First-principles data

compound  case  functional  remark  magnitude of the vacuum-level step across the film [eV]
unsupported 5-cation-layer Hf0.5Zr0.5O2 (111) slab cleaved from the centrosymmetric orthorhombic Pbcn phase  hkl for a 4.9 × 5.7 × 5.2 Å cell, Hf/Zr planes alternating, 2 × (O → NH) per face per 48 Å²  PBEsol on r²SCAN+rVV10 geometries  not checked against measurements; it may have no barrier to the lower form; sensitive to the arrangement of H; only metastable  0.12